When B on Si's site next to N on Si's site in diamond cubic Si (Fd-3m) (charge -1, spin 1/2, about C3v symmetry, nucleus: Si with 4 Si at 2.36 Å, 5.59 Å from the atom with the most spin, mean of 3 alike) is calculated with HSE06 (remark: sensitive to the k-mesh), the local spin population from Voronoi analysis is 0.017 electrons, the site-projected net spin of s character (PAW sphere) is 0.003 electrons and the local p-channel spin population (PAW-sphere projection) is 0.005 electrons.